First-principles data

| compound | space group | theory | remark | maximum zone-center phonon frequency (no LO-TO splitting) [1/cm] |
|---|---|---|---|---|
| CuNbO3 | C2/m | HSE06 | without LO-TO splitting | 926 |